{"compound": "Cu self-adatom on Cu(100) with 25 at.% Al in the outermost layer", "method": "r²SCAN+rVV10", "remark": "not checked against measurements; the added element's arrangement is assumed", "ΔE_hop, easy direction [eV]": 0.594, "adatom–substrate atom exchange barrier [eV]": 0.941}
{"compound": "RuO4 adsorbate on (2×1)-reconstructed diamond(100) terminated by one H per surface dimer atom", "system": "0.99 intact molecules per nm²", "method": "rev-vdW-DF2//r²SCAN+rVV10", "remark": "not checked against measurements; the gap nearly closes, so it's sensitive to the cell and method", "energy of adsorption, negative when adsorption is favorable [eV]": -0.36}
{"compound": "gas-phase reaction Ti(NHtBu)(OMe)3 → Ti(NH2)(OMe)3 + Me2C=CH2", "method": "r²SCAN-D4//PBE0-D3(BJ)", "remark": "not checked against measurements", "enthalpy of reaction at 298 K [kJ/mol]": 72.3}
{"compound": "a 6-atom Al cluster on TiN(111), with a full layer of O in the places of the next N", "system": "lowest form found, unreacted with the surface", "method": "PBEsol", "remark": "the same calculation in r2SCAN+rVV10 missed its lab check; a larger cell may hold a lower, longer shape; an idealized termination; the flat form isn't level", "−E_form per atom of the adsorbed cluster, relative to isolated adatoms (positive = stable) [eV]": -0.21, "E_(N−1) + E1 − EN (adsorbed clusters and isolated adatom) [eV]": -0.44, "E_form per atom (vs. bulk metal) [eV]": 0.28, "cohesive energy per atom of the adsorbed cluster, including its bonding to the surface, vs. free atoms (positive = bound) [eV]": 3.53, "energy required to break up into separate 4- and 2-atom clusters on the surface [eV]": -0.75, "energy required to break up into separate 3- and 3-atom clusters on the surface [eV]": -0.44}
{"compound": "solid C12H26Br2GeN2 (SMILES CC1C(C)[N](C(C)(C)C)[Ge]([Br])([Br])[N]1C(C)(C)C)", "system": "molecular lattice, sp. gr. P21/c, primitive-cell Z = 4, hypothetical packing borrowed from the Si congener, ordered version of a disordered structure", "method": "rev-vdW-DF2", "average length of the Ge–Br bonds [angstrom]": 2.358, "average length of the Ge–N bonds [angstrom]": 1.813, "smallest intermolecular H–H separation [angstrom]": 2.13, "smallest intermolecular Br–Br separation [angstrom]": 3.56, "shortest intermolecular Br···H distance [angstrom]": 2.90}
{"compound": "gas-phase reaction SiCp(OMe)3 → SiCp(OMe)2 + OMe", "method": "a collision-limit estimate on CCSD(T)//PBE0-D3(BJ)", "remark": "not checked against measurements", "maximum possible log10 k∞ at 200 °C, k∞ in s⁻¹": -37.3, "maximum possible log10 k∞ at 300 °C, k∞ in s⁻¹": -27.4, "maximum possible log10 k∞ at 400 °C, k∞ in s⁻¹": -20.4}
{"compound": "amorphous oxide with a metal composition of In:Ga:Zn = 3:1:2", "system": "In atom (neighbours O at 2.13, 2.13, 2.20 and 2.33 Å; nearest metal Zn at 3.07 Å; 2.05 Å from the defect) with the most spin in its sphere at an O vacancy (charge +1; the missing O was bonded to 3 In; nearest metals In at 2.1 Å, In at 2.3 Å, In at 3.0 Å, Zn at 3.4 Å and Zn at 3.4 Å)", "method": "HSE06 on r²SCAN geometries", "remark": "a learned potential made the glass; it may ionize in a larger cell; this form is never the stable one in HSE06", "site-projected s spin magnetisation (PAW sphere) [electrons]": 0.163, "p-electron spin moment of the atom within its PAW sphere [electrons]": 0.077, "d spin density integrated over the atom's PAW sphere [electrons]": 0.002}
{"compound": "an isolated pair of neutral V and Ni atoms", "system": "lowest electronic state found, the interaction energy over the bare nuclei's repulsion", "method": "scalar-relativistic r²SCAN", "remark": "not checked against measurements", "Coulomb screening function at an internuclear distance of 0.2 Å": 0.253, "Coulomb screening function at an internuclear distance of 0.25 Å": 0.192, "Coulomb screening function at an internuclear distance of 0.3 Å": 0.148, "Coulomb screening function at an internuclear distance of 0.35 Å": 0.117, "Coulomb screening function at an internuclear distance of 0.4 Å": 0.0947, "Coulomb screening function at an internuclear distance of 0.45 Å": 0.0764}
{"compound": "breakdown of SiH3SiH2 already adsorbed on molybdenum (110) into SiH3* and SiH2*", "method": "RPBE//rev-vdW-DF2", "remark": "the saddle is mainly another motion than the bond's breaking; further bonds break past the saddle", "transition-state energy relative to the adsorbed reactant [eV]": 0.44}
{"compound": "atomic N adsorbed on 4H-SiC(0001), with one H on each top Si atom", "system": "coverage 1.02 per nm²", "method": "HSE06-D3//r²SCAN+rVV10", "remark": "not checked against measurements; at best metastable, as a reacted form is lower in r2SCAN+rVV10; a bond of the surface opens", "energy of adsorption, negative when adsorption is favorable [eV]": -1.83, "E_ads (vs. ½ N2) [eV]": 3.07}
{"compound": "amorphous-phase InGaZnO4", "system": "O atom (bonded to 1 In, 1 Ga and 1 Zn; 3.71 Å from the defect) at interstitial H (charge +1; as a hydroxyl; nearest metals Ga at 2.4 Å, Zn at 2.5 Å, Zn at 2.7 Å, Zn at 2.8 Å and Ga at 3.0 Å)", "method": "HSE06 on r²SCAN geometries", "remark": "such values missed their lab check; a learned potential made the glass", "electric quadrupole coupling constant C_Q of the O-17 nucleus [MHz]": 5.80}
{"compound": "alpha-GaN", "system": "F at the N position neighboring P at the N position, charge +2, atom: P with 4 Ga at 2.18 to 2.23 Å, part of the defect", "method": "r2SCAN", "P Bader charge q (ground state) [e]": -1.01}